{"formula": "CaMoO3", "sg": "Pnma", "xc": "r²SCAN+U+rVV10", "energy of formation [eV/atom]": -2.65, "experimental value": "formation enthalpy -2.597 eV/atom (298 K)"}
{"formula": "SeSi2", "sg": "Cmcm", "xc": "r²SCAN+rVV10", "energy of formation [eV/atom]": -0.20}
{"formula": "perovskite yttrium scandate", "xc": "DFT-r2SCAN", "lattice thermal conductivity in r2SCAN at 300 K in the best direction [W/(m K)]": 3.80}
{"formula": "ClCrLaO4", "sg": "P2_1/c", "xc": "r²SCAN+U", "theoretical Kane energy of the transition across the least direct gap [eV]": 0.03, "theoretical height of the onset of absorption above the band gap [eV]": 0.13, "birefringence at 589 nm": 0.127, "refractive index at 589 nm": 2.38}